First-principles data

With r²SCAN+rVV10, we obtain for a Si atom (in Cl5Si2; bonded to 2 Cl and Si, and to Co of the surface) of reacted Si2Cl6 (split into Cl5Si2 (on Co) and Cl (on Co and Si)) on CoSi2(111) (bare, Si-Co-Si termination) (coverage = 0.91/nm2) (remark: other products may be lower) a shortest bond length Si-Cl of 2.10 Å, a longest bond length Si-Cl of 2.12 Å, a bond length Si-Si of 2.41 Å, a bond length Si-Co (to the surface) of 2.30 Å and a height above the adsorbate-free surface's top heavy atom of 1.9 Å.

Calculations on H2 adsorbed on a full inhibitor layer of ethanol (bound by EtOH → C2H5O* + ½ H2; 4.7 per nm²) on bare Cu(111) (1.48 nm² cell) with transition-state theory on rev-vdW-DF2//r²SCAN+rVV10 (remark: r2SCAN+rVV10 missed its lab check on layers' densities and losses) yield a log10 of the rate constant of molecular desorption in s⁻¹ (150 °C) of 12.5, a log10 of the rate constant of molecular desorption in s⁻¹ (250 °C) of 12.4, a log10 of the rate constant of molecular desorption in s⁻¹ (350 °C) of 12.3 and a log10 of the rate constant of molecular desorption in s⁻¹ (450 °C) of 12.2.